Calculated properties

- PdRuCo4Pt2 (#10): DFT (PBEsol) Ru-site bond length averaged over the 12 nearest neighbours 2.605 angstrom
- CoRu (#10): DFT (PBEsol) Ru-site bond length averaged over the 12 nearest neighbours 2.555 angstrom